Y8SiBi3Te4 [R-3m, no. 166] by r2SCAN+rVV10 → imaginary part of the dielectric constant due to interband transitions at 0.5 eV 1.7, imaginary part of the dielectric constant due to interband transitions at 0.75 eV 2.0, imaginary part of the dielectric constant due to interband transitions at 1 eV 1.5, imaginary part of the dielectric constant due to interband transitions at 1.25 eV 2.3, imaginary part of the dielectric constant due to interband transitions at 1.5 eV 5.1, imaginary part of the dielectric constant due to interband transitions at 2 eV 9.0
CaAl2Te4 [Cccm] by r2SCAN+rVV10 → cell volume per atom 31.5 Å³/atom